Computed values

Cd displaced from its lattice site in GaP at −1.5% strain by VASP (LDA) => threshold energy for atomic displacement 10.2 eV, knock-on threshold electron energy 380 keV, E<sub>f</sub>(FP) 4.48 eV, relaxation volume Ω<sub>rel</sub> of the pair -8.14 Å3
Sn displaced from its lattice site in InSb at +1% strain by VASP (LDA) => threshold energy for atomic displacement 6.68 eV, return barrier E<sub>b</sub> 0.652 eV, relaxation volume Ω<sub>rel</sub> of the pair -17.8 Å3
Hg displaced from its lattice site in AlP at +1.5% strain by VASP (LDA) => threshold energy for atomic displacement 9.09 eV, knock-on threshold electron energy 543 keV, E<sub>f</sub>(FP) 5.18 eV, relaxation volume Ω<sub>rel</sub> of the pair -1.94 Å3
Tl displaced from its lattice site in GaAs at +1.5% strain by VASP (LDA) => threshold energy for atomic displacement 11.0 eV, knock-on threshold electron energy 633 keV, E<sub>f</sub>(FP) 4.97 eV, relaxation volume Ω<sub>rel</sub> of the pair -0.595 Å3
Cd knocked out of AlP at +1.5% strain by PBEsol Born-Oppenheimer dynamics => threshold energy for atomic displacement 6.21 eV
Tl knocked out of GaP at +1.5% strain by VASP (LDA) => threshold energy for atomic displacement 13.1 eV, knock-on threshold electron energy 717 keV, E<sub>f</sub>(FP) 6.28 eV, relaxation volume Ω<sub>rel</sub> of the pair 0.366 Å3
In displaced from its lattice site in GaAs at −2% strain by VASP (LDA) => threshold energy for atomic displacement 12.1 eV, E<sub>f</sub>(FP) 4.70 eV, return barrier E<sub>b</sub> 0.477 eV, relaxation volume Ω<sub>rel</sub> of the pair -8.56 Å3
Al knocked out of GaAs at +2.5% strain by VASP (LDA) => threshold energy for atomic displacement 7.16 eV, return barrier E<sub>b</sub> 0.389 eV, relaxation volume Ω<sub>rel</sub> of the pair -0.743 Å3
Sn displaced from its lattice site in AlAs at −1.5% strain by VASP (LDA) => threshold energy for atomic displacement 13.1 eV, knock-on threshold electron energy 480 keV, E<sub>f</sub>(FP) 6.29 eV, relaxation volume Ω<sub>rel</sub> of the pair -4.43 Å3
Hg displaced from its lattice site in InAs at −2% strain by VASP (LDA) => threshold energy for atomic displacement 7.22 eV, knock-on threshold electron energy 456 keV, return barrier E<sub>b</sub> 0.333 eV, relaxation volume Ω<sub>rel</sub> of the pair -19.8 Å3
In knocked out of Si at +1.5% strain by VASP (LDA) => threshold energy for atomic displacement 11.4 eV, knock-on threshold electron energy 421 keV, E<sub>f</sub>(FP) 5.98 eV, relaxation volume Ω<sub>rel</sub> of the pair -11.2 Å3
In displaced from its lattice site in GaP at −2% strain by VASP (LDA) => threshold energy for atomic displacement 14.1 eV, E<sub>f</sub>(FP) 5.90 eV, return barrier E<sub>b</sub> 0.485 eV, relaxation volume Ω<sub>rel</sub> of the pair -7.04 Å3